{"formula": "hydrogen interstitial (H_i) in amorphous InGaZnO₄", "case": "168-atom model no. 7, EF = E_CBM, chemical potential from ½H₂", "xc": "HSE06 (relaxed in HSE06)", "remark": "a learned potential made the glass; not checked against measurements", "defect formation energy at the lowest-energy site, q = +1 [eV]": -0.99, "E_form at the most stable site (q = -1, hydride only for q = -1) [eV]": 0.63}